First-principles data

crystal; theory; density of states within about 0.2 eV of the Fermi level [states/eV per atom]; mean Fermi velocity [10⁵ m/s]
3R-niobium disulfide; r2SCAN+rVV10; 0.912; 2.227